Simulation summary

According to rVV10, Sn substituting for Sb in GaGe2SbTe5 [P3m1] (1 in 4) has a unit-cell parameter a of 4.269 Å, a c of 17.03 Å, a mean distance between the dopant and its 6 nearest neighbours of 3.159 Å and a relative change in volume per atom of -0.239 %.

At the PBE level, ordered In$_{0.125}$Ga$_{0.75}$Al$_{0.125}$N [P$\bar{4}$2m] shows a unit-cell parameter a of 4.595 Å and a c of 9.172 Å.

According to r2SCAN, AgCu$_2$ [P$\bar{3}$m1] has a unit-cell parameter a of 2.720 Å and a c of 6.378 Å.

According to PBE+D3(BJ), ordered In$_{0.25}$Ga$_{0.75}$Se$_{0.5}$S$_{0.5}$ [P3m1] has a unit-cell parameter a of 3.750 Å and a c of 15.91 Å.

At the rev-vdW-DF2 level, ordered W$_{0.5}$Mo$_{0.5}$Se$_{1.25}$Te$_{0.75}$ [P3m1] shows a unit-cell parameter a of 3.388 Å and a c of 26.89 Å.

According to r2SCAN, B on the Zn site in trigonal Zn3Hg3Se3Te2S [No. 157] (1-in-9 replacement) has a unit-cell parameter a of 7.276 Å, a c of 7.021 Å, a mean distance between the dopant and its 4 nearest neighbours of 2.209 Å and a relative change in volume per atom of -1.273 %.

According to r²SCAN+D3(BJ), ordered W$_{0.5}$Mo$_{0.5}$S$_2$ [Pmmn] has a unit-cell parameter a of 3.169 Å, a lattice constant b of 12.36 Å and a c of 5.491 Å.

At the PBEsol level, a (100) thin film of CoCu$_4$ (film thickness ~7 Å, {211}-oriented with respect to the parent cubic axes) shows a unit-cell parameter a of 2.472 Å, a lattice constant b of 6.163 Å, an average nearest-neighbor distance of 2.456 Å and a thickness d from the bottommost to the topmost atom of 6.384 Å.

According to LDA, B1 HfC has a unit-cell parameter a of 4.578 Å, a calculated density of 13.19 g/cm3, an average nearest-neighbor distance of 2.289 Å and an average distance from C to its 6 nearest neighbors of 2.289 Å. Experimentally, it has a = 4.641 Å and a density of 12.7 g/cm³ (face-centred cubic, theoretical density).

At the PBEsol level, Zn substituting for Co (4-fold site) in Co3O4 [Fd-3m] (1 in 12) shows a unit-cell parameter a of 7.992 Å, a mean distance between the dopant and its 4 nearest neighbours of 1.939 Å and a relative change in volume per atom of 0.742 %.

According to PBE, Si substituting for Ga in zinc-blende GaSb [F-43m] (6.25% Si) has a unit-cell parameter a of 6.226 Å, a mean distance between the dopant and its 4 nearest neighbours of 2.667 Å and a relative change in volume per atom of 0.531 %.

According to PBEsol, Sn$_2$CGe [R3m] has a unit-cell parameter a of 3.899 Å, a c of 19.84 Å, a calculated density of 6.141 g/cm3, an average nearest-neighbor distance of 2.316 Å and a minimum atomic pair distance r$_{min}$ of 2.197 Å.

At the PBEsol level, a substitutional nickel impurity at the copper site (Ni$_{\mathrm{Cu}}$) in pyrite-type CuSe$_2$ (substitution level 1/8) shows a unit-cell parameter a of 6.024 Å, a mean distance between the dopant and its 6 nearest neighbours of 2.426 Å and a relative change in volume per atom of -1.150 %.

According to r2SCAN, Au substituting for Zn in CdZn3S3Se [R3m] (16.7% Au) has a unit-cell parameter a of 7.914 Å, a c of 9.720 Å, a mean distance between the dopant and its 4 nearest neighbours of 2.484 Å and a relative change in volume per atom of 1.414 %.

According to PBE, a substitutional sodium impurity at the copper site (Na$_{\mathrm{Cu}}$) in ordered CuAl$_{0.5}$Ga$_{0.5}$O$_2$ [P$\bar{3}$m1] (substitution level 1/8) has a unit-cell parameter a of 2.958 Å, a c of 11.58 Å, a mean distance between the dopant and its 2 nearest neighbours of 2.052 Å and a relative change in volume per atom of 1.521 %.

According to r2SCAN, Cd$_2$ZnTe$_3$ [Cm] has a unit-cell parameter a of 7.857 Å, a lattice constant b of 13.59 Å and a c of 4.513 Å.